Computed values

crystal  symmetry  system  method  remark  result
monoclinic scandium vanadate  #15  In-on-vanadium substitution (In(V)), site fraction 1/4  r²SCAN+D3(BJ)-ATM  -  net spin moment of the cell 2 μB; largest spin moment on one atom 0.641 μB
rhombohedral In2PbMnCl6  #148  neutral vacant In site (VIn), supercell of 30 atoms  MS0  -  net spin moment of the cell 14 μB; largest spin moment on one atom 4.456 μB
wolframite-type magnesium molybdate  #13  Pd-on-Mo substitution (PdMo), site fraction 1/4  r²SCAN+rVV10  -  net spin moment of the cell 2 μB; largest spin moment on one atom 0.716 μB
tetragonal Cu2GaAlTe4  #121  Mn-on-Cu substitution (MnCu), site fraction 1/8  mBEEF  doubtful: the moment doesn't fit the electron count, so bands are partly filled on this k-mesh  net spin moment of the cell 4.75 μB; largest spin moment on one atom 4.346 μB
tetragonal ordered Sr0.5Ca0.5O  #123  N-on-O substitution (NO) (next to 2 Ca and 4 Sr), site fraction 1/16  PBEsol  -  net spin moment of the cell 1 μB; largest spin moment on one atom 0.748 μB
monoclinic TaNbO5  #9  neutral vacant O site (VO) (site 5 of 5), supercell of 28 atoms  WC  -  net spin moment of the cell 0.001 μB; largest spin moment on one atom 0.551 μB
tetragonal InGa2AlP4  #82  neutral vacant Al site (VAl), supercell of 40 atoms  r²SCAN+D3(BJ)  -  net spin moment of the cell 2.992 μB; largest spin moment on one atom 0.341 μB
tetragonal CdSnZn2Te4  #82  In-on-Cd substitution (InCd), site fraction 1/4  r2SCAN  doubtful  net spin moment of the cell 0.500 μB; largest spin moment on one atom 0.127 μB
B3 aluminum antimonide  -  Ta-on-Al substitution (TaAl), site fraction 1/27  LDA  -  net spin moment of the cell 1.997 μB; largest spin moment on one atom 1.063 μB
rhombohedral Ag3VSSe3  #160  Cl-on-S substitution (Cl(S)), site fraction 1/4  M08-SO  -  net spin moment of the cell 1 μB; largest spin moment on one atom 1.552 μB
monoclinic In6Ga2As5Sb3  #8  neutral vacant Sb site (VSb) (site 1 of 3), supercell of 32 atoms  PBEsol  doubtful  net spin moment of the cell 0.485 μB; largest spin moment on one atom 0.071 μB
monoclinic Hf2Zr2TiS10  #8  neutral vacant S site (VS) (site 10 of 10), supercell of 30 atoms  r²SCAN+D3(BJ)  -  net spin moment of the cell 2 μB; largest spin moment on one atom 0.600 μB
cubic RuCoCuAl  #216  Ni-on-Ru substitution (NiRu), site fraction 1/8  PBEsol  doubtful  net spin moment of the cell 10.97 μB
chalcopyrite copper aluminum diselenide  -  C-on-Se substitution (CSe), 12.5% C-doped  mTASK  -  net spin moment of the cell 0.039 μB; largest spin moment on one atom 0.051 μB
tetragonal Fe2Pt9Zn  #123  neutral Pt on the Zn site (PtZn), supercell of 48 atoms  PBEsol  doubtful  net spin moment of the cell 33.29 μB
cotunnite HfO2  Pnma  Na substituting for Hf, 1 in 8  PBEsol+SOC  -  net spin moment of the cell 2.989 μB; largest spin moment on one atom 0.507 μB; largest orbital moment on one atom, in size 0.009 μB
orthorhombic Mg3Cd3Zn2O8  #38  neutral vacant Cd site (VCd) (site 1 of 2), supercell of 32 atoms  HSE06  doubtful  net spin moment of the cell 2 μB
orthorhombic K2NaAlP2  #72  Sr-on-K substitution (SrK), site fraction 1/8  LDA  doubtful  net spin moment of the cell 0.000 μB; largest spin moment on one atom 0.000 μB
zinc-blende aluminum phosphide  #216  W-on-Al substitution (WAl), site fraction 1/27  r²SCAN+D3(BJ)-ATM  doubtful: the moment doesn't fit the electron count, so bands are partly filled on this k-mesh  net spin moment of the cell 2.75 μB; largest spin moment on one atom 1.409 μB
monoclinic BaSiP2O8  #12  Br-on-O substitution (BrO) (4-fold site), site fraction 1/24  r²SCAN+rVV10  -  net spin moment of the cell 1 μB; largest spin moment on one atom 0.202 μB
orthorhombic beryllium silicon nitride  #33  Mn-on-Si substitution (MnSi), site fraction 1/8  r2SCAN  doubtful: the cell isn't fully relaxed  net spin moment of the cell 3 μB; largest spin moment on one atom 2.516 μB
rhombohedral Cd25Fe2S27  #160  widely separated impurity pair  HISS  -  net spin moment of the cell 8 μB; largest spin moment on one atom 3.678 μB
tetragonal zirconium silicate  #141  Ga-on-Si substitution (GaSi), site fraction 1/6  r2SCAN  -  net spin moment of the cell 0.917 μB; largest spin moment on one atom 0.094 μB
wurtzite silicon carbide  -  Pd-on-Si substitution (PdSi), site fraction 1/24  MN15-L  -  net spin moment of the cell 2 μB; largest spin moment on one atom 0.557 μB